Calculated properties

[SevenNet-l3i5 (machine-learned potential)] TiMoCo6 (P-6m2, hexagonal), -3% biaxial strain parallel to (0001), zero out-of-plane strain: E(ε) − E(0) = 34.56 meV/atom, average in-plane stress (tensile positive) = -17.47 GPa
[PET-OMAD-S (machine-learned potential)] alpha-NbPd3, (110) plane strained biaxially by +3%: E(ε) − E(0) = 28.89 meV/atom, average in-plane stress (tensile positive) = 10.05 GPa
[r2SCAN] CsPdO6Br (P312), +0.75% biaxial strain in the (11-20) plane: E(ε) − E(0) = 0.401 meV/atom, average in-plane stress (tensile positive) = 0.745 GPa
[PBEsol] Cs2ScI5 (P4/mmm, tetragonal), ε_[001] = +1.5%, uniaxial: E(ε) − E(0) = 1.004 meV/atom, uniaxial tensile stress (negative in compression) = 0.459 GPa
[r2SCAN] Sn4PbSe5 (I4/m, tetragonal), +2.4% axial strain along [100] at fixed cross-section: E(ε) − E(0) = 5.247 meV/atom, uniaxial tensile stress (negative in compression) = 2.416 GPa
[PBEsol] ordered CdS0.2Se0.2Te0.6 (Cm, monoclinic), (001) plane strained biaxially by +4.5% (remark: doubtful: two programs disagree under PBEsol): E(ε) − E(0) = 15.99 meV/atom
[MACE-MPA-0 (machine-learned potential)] Li2RhGa (F-43m), -2.4% biaxial strain in the (001) plane: E(ε) − E(0) = 4.084 meV/atom, average in-plane stress (tensile positive) = -1.909 GPa
[rev-vdW-DF2] MgV2O2F8 (C2/m, monoclinic), (001) plane strained biaxially by +1%: E(ε) − E(0) = 0.335 meV/atom, average in-plane stress (tensile positive) = 0.745 GPa
[revTPSS] Nb3MoRu2 (P4/mmm), +1.5% uniaxial strain along [001], other dimensions held: E(ε) − E(0) = 3.702 meV/atom, uniaxial tensile stress (negative in compression) = 5.704 GPa
[PET-OMAD-S (machine-learned potential)] GaSb (Pa-3), +0.8% biaxial strain in the (111) plane: E(ε) − E(0) = 0.931 meV/atom, average in-plane stress (tensile positive) = 0.702 GPa
[PET-OMAD-S (machine-learned potential)] copper monoxide (P42/mmc, tetragonal), (110) plane strained biaxially by +0.75%: E(ε) − E(0) = 0.412 meV/atom, average in-plane stress (tensile positive) = 0.825 GPa
[MACE-MPA-0 (machine-learned potential)] ordered Ge0.5Si0.5O2 (P-421m, tetragonal), (100) plane strained biaxially by -0.8%: E(ε) − E(0) = 1.711 meV/atom, average in-plane stress (tensile positive) = -3.872 GPa
[PET-OMat-S (machine-learned potential)] ZrTi2Si2 (P4/mbm, tetragonal), ε_[001] = -2%, uniaxial: E(ε) − E(0) = 2.629 meV/atom, uniaxial tensile stress (negative in compression) = -2.610 GPa
[PBEsol] Zn3SnHg2S6 (P1, triclinic), ε_[100] = -1.2%, uniaxial: E(ε) − E(0) = 0.490 meV/atom, uniaxial tensile stress (negative in compression) = -0.562 GPa
[r2SCAN] ordered GaP0.2As0.8 (Imm2, orthorhombic), (001) plane strained biaxially by +3%: E(ε) − E(0) = 14.91 meV/atom, average in-plane stress (tensile positive) = 3.477 GPa
[r2SCAN] TiPdNiAl (P-6m2, hexagonal), (10-10) plane strained biaxially by +1%: E(ε) − E(0) = 2.310 meV/atom, average in-plane stress (tensile positive) = 2.633 GPa